Simulation summary

| compound | theory | remark | valence band step from the substrate to the film [eV] | conduction band step from the substrate to the film [eV] |
|---|---|---|---|---|
| CaF2(111) (Fm-3m)/Sb2Te3(0001) (R-3m) interface | r2SCAN+rVV10 with HSE06 band edges | - | -5.27 | 4.01 |
| Ba2ZnN2(001) (I4/mmm)/GaAs(100) (F-43m) interface | r2SCAN+rVV10 with HSE06 band edges | - | -0.103 | -0.225 |
| SiO2(01-11) (P3221)/La2SiO5(100) (P21/c) interface, fit 3 | r2SCAN+rVV10 with HSE06 band edges | - | -2.06 | -0.439 |
| Nd2O2S(01-11) (P-3m1)/SnO2(100) (P42/mnm) interface | r2SCAN+rVV10 with HSE06 band edges | 4f levels left out | 2.26 | 3.29 |
| K2SO4(100) (Pnma)/Bi2Se3(0001) (R-3m) interface | r2SCAN+rVV10 with HSE06 band edges | - | -0.339 | 7.02 |
| BaCu2S2(100) (Pnma)/LaOCl(001) (P4/nmm) interface | r2SCAN+rVV10 with HSE06 band edges | - | 3.68 | 0.105 |
| NaAlF4(010) (Cmcm)/PbS(110) (Fm-3m) interface | r2SCAN+rVV10 with HSE06 band edges | - | -5.63 | 3.22 |
| LaTaO4(001) (P21/c)/Si(110) (Fd-3m) interface, fit 2 | r2SCAN+rVV10 with HSE06 band edges | - | -3.11 | 0.775 |
| Ia-3 Gd2O3(110) on Fm-3m Cs2ZrCl6(110) | r2SCAN+rVV10 with HSE06 band edges | 4f levels left out | 1.91 | 2.38 |
| Sr2B2O5(101) (P21/c)/SiO2(10-10) (P3221) interface | r2SCAN+rVV10 with HSE06 band edges | - | 2.61 | 0.912 |
| KI(110) (Fm-3m)/KSmS2(0001) (R-3m) interface, fit 3 | r2SCAN+rVV10 with HSE06 band edges | 4f levels left out | -0.772 | 0.848 |
| AlGa3N4(010) (Cm) [wurtzite (11-20)]/ZnS(110) (F-43m) interface, fit 2 | r2SCAN+rVV10 with HSE06 band edges | - | -0.756 | -0.428 |
| Pca21 HfO2(100) on P-421m AgYTe2(001) | r2SCAN+rVV10 with HSE06 band edges | - | -3.94 | 0.661 |
| Sc2Se3(001) (Fddd)/CuInS2(110) (I-42d) interface | r2SCAN+rVV10 with HSE06 band edges | - | 0.0642 | 0.125 |
| GeTe(100) (Fm-3m)/Cu2CdGeSe4(001) (I-42m) interface | r2SCAN+rVV10 with HSE06 band edges | - | 0.767 | 0.221 |
| R-3m NaInSe2(01-12) on F-43m GaAs(111)B, fit 3 | r2SCAN+rVV10 with HSE06 band edges | - | -1.24 | -0.762 |